Q: What does r2SCAN+rVV10 give for F/NiAl(110) with 17.3 F atoms nm⁻² adsorbed on the originally clean surface (periodic surface cell, 0.92 nm² in area) (remark: a rebuilt layer, which a real surface needn't reach; from a provisional projection)?
A: The mean ICOHP of the intact back bonds to Ni before the modification (surface Al bonded to 1 F of the added atoms) is -1.42 eV and the mean ICOHP of the intact back bonds to Ni after the modification (surface Al bonded to 1 F of the added atoms) is -1.71 eV.

Q: What does r2SCAN+rVV10 give for the Ni(111) surface carrying 6.4 adsorbed sulfur atoms per nm², with no termination before adsorption (periodic surface cell, 0.62 nm² in area) (remark: from a provisional projection; its electronic state is in doubt)?
A: The mean ICOHP of the intact back bonds to Ni before the modification (surface Ni bonded to 1 S of the added atoms) is -1.09 eV and the mean ICOHP of the intact back bonds to Ni after the modification (surface Ni bonded to 1 S of the added atoms) is -0.97 eV.